Calculated properties

Formula & Symmetry & Functional & Remark & E_f [eV atom⁻¹] \\
\hline
HfTi3S8 & R-3m & LDA & doubtful: it includes the strain energy of another functional's geometry & -1.6 \\